C7H7NO3S (P-1) by HSE06+D3(BJ) → calculated band gap 2.95 eV